Computed values

crystal	symmetry	theory	volume [Å³ per atom]
Li16Nb2N8O	R-3	SevenNet-l3i5 (machine-learned potential)	10
strontium cadmium oxide SrCdO₂	R-3m	LDA	14